DFT results

According to r²SCAN + transition-state theory, H interstitial in 2:1:1 (In:Ga:Zn) amorphous In-Ga-Zn oxide (model 7 (171 atoms/cell)) (remark: a learned potential made the glass; not checked against measurements) has a ratio of the proton's diffusivity to the deuteron's (at 200 °C) of 1.2, a ratio of the proton's diffusivity to the deuteron's (at 300 °C) of 1.2 and a ratio of the proton's diffusivity to the deuteron's (at 400 °C) of 1.2. At the r²SCAN + transition-state theory level, a-In-Zn-O (In:Zn = 2:1) containing an H_i defect (model 4 (168 atoms/cell)) (remark: a learned potential made the glass; not checked against measurements) shows a ratio of the proton's diffusivity to the deuteron's (at 100 °C) of 3.6, a ratio of the proton's diffusivity to the deuteron's (at 200 °C) of 2.5 and a ratio of the proton's diffusivity to the deuteron's (at 300 °C) of 2.0.